Q: What does GGA-PBE give for a 2D form of ordered W0.5Mo0.5S2?
A: The ionization potential is 5.80 eV.

Task: estimate the GGA-PBE result for a sheet of W2S3Se (+4% uniaxial strain along a shortest lattice vector, other dimensions held) (remark: doubtful).
Answer: ionization potential 5.28 eV

Q: What does LDA give for a 2D form of zirconium(IV) sulfide (ZrS2) (-1.5% uniaxial strain along the shortest lattice vector)?
A: The ionization potential is 6.45 eV.

Task: estimate the GGA-PBE result for a sheet of V2Se3Te (on the lattice of Mo2Se3Te) (remark: doubtful).
Answer: ionization potential 5.00 eV

Q: What does GGA-PBEsol give for a sheet of ZnO (+3% biaxial strain in its plane)?
A: The ionization potential is 4.62 eV.

Task: estimate the r²SCAN result for a 2D form of ordered GaSe0.5S0.5 (remark: doubtful).
Answer: ionization potential 6.14 eV

Q: What does r²SCAN give for a 2D form of copper tungsten sulfide (Cu2WS4) (biaxial in-plane strain ε = +2%)?
A: The ionization potential is 5.89 eV.

Q: What does PBE+D3(BJ) give for a sheet of AsSbSTe2 (remark: doubtful)?
A: The ionization potential is 5.93 eV.

Task: estimate the r²SCAN result for a 2D form of diarsenic trisulfide (As2S3) (in the As2Se3 lattice).
Answer: ionization potential 5.91 eV

Q: What does HSE06 give for a sheet of GaTe?
A: The ionization potential is 5.43 eV.

Q: What does LDA give for a sheet of Sb4S3SeTe2 (+2.4% uniaxial strain in its plane, at right angles to a shortest lattice vector, other dimensions held) (remark: doubtful)?
A: The ionization potential is 5.41 eV.

Task: estimate the GGA-PBE result for a sheet of W2Se3Te (remark: doubtful).
Answer: ionization potential 5.17 eV

Task: estimate the GGA-PBEsol result for a 2D form of Ga4TeSeS2 (remark: doubtful).
Answer: ionization potential 5.23 eV

Q: What does HSE06 give for a 2D form of ZrSSe (remark: doubtful)?
A: The ionization potential is 6.30 eV.

Task: estimate the r2SCAN+D4 result for a 2D form of Sb2Te2Se.
Answer: ionization potential 5.09 eV

Q: What does PBE+D3(BJ) give for a 2D form of ordered Cd0.5Hg0.5Br2 (+0.8% in-plane uniaxial strain perpendicular to the shortest lattice vector)?
A: The ionization potential is 7.06 eV.